Calculated properties

When Sc5GeSe5 [C2/m] is calculated with HSE03, the calculated VBM–CBM gap is 0.00 eV. We ran hybrid DFT (HSE06) on AuRh2Mg8 (001) [C2/m] (12.4 Å thick film) and found that its calculated VBM–CBM gap is 0.00 eV. We ran PBEsol+DMFT on the point defect In(Ti) in C15 Cr2Ti (on 1 of 8 sublattice sites) and found that its maximum dynamically screened moment of a d shell in the paramagnetic state is 0.132 Bohr magnetons and its maximum instantaneous local moment of a d shell is 1.987 Bohr magnetons. We ran r2SCAN+rVV10 on the (110) surface of MnPd2Sn [Fm-3m] (8.9 Å film) and found that its calculated VBM–CBM gap is 0.00 eV. We ran hybrid DFT (HSE06) on the point defect Na(Sr) in SrRaBr4 [R-3m] (on 1 of 4 sublattice sites) (remark: doubtful: it includes the strain energy of another functional's geometry) and found that its substitutional energy is 5.14 eV. When Co4IrFe [Pmmm] is calculated with SevenNet-l3i5 (machine-learned potential) (remark: not the ground state), the cell volume per atom is 11.4 Å³/atom. When Ag3Mn3VSe8 [R-3m] is calculated with HSEsol, the largest local spin magnetic moment μ_spin is 4.267 Bohr magnetons. We ran DFT (r2SCAN) on a neutral N vacancy (site 2 of 4) in Ba2NbN3 [C2/c] (24-atom cell) (remark: doubtful: the moment doesn't fit the electron count, so bands are partly filled on this k-mesh) and found that its total spin magnetic moment of the cell is 0.503 Bohr magnetons and its largest local spin magnetic moment μ_spin is 0.045 Bohr magnetons. We ran DFT (r2SCAN) on Bi2In2Au3 [C2/m] and found that its a-axis lattice constant is 14.60 Å, its unit cell dimension b is 4.185 Å, its c is 5.800 Å, its D_calc is 11.62 g/cm3, its mean nearest-neighbour distance is 2.840 Å and its ∠(a, c) of the conventional cell is 92.51 degrees. We ran rSCAN on the point defect Ge(P) (site 1 of 2) in B7P2As3Sb2 [R3m] (on 1 of 6 sublattice sites) (remark: doubtful: it includes the strain energy of another functional's geometry) and found that its substitutional energy is 1.37 eV. When the point defect Hf(Zr) (14-fold site) in Ga4Zr5 [P63/mcm] (on 1 of 20 sublattice sites) is calculated with DFT (r2SCAN), the substitutional energy is 0.20 eV. We ran MACE-MPA-0 (machine-learned potential) on Pd2AgScIn2 [I4mm] and found that its transverse elastic wave velocity in the polycrystal is 1.741 km s⁻¹ and its Debye temperature from elastic constants is 219.4 K.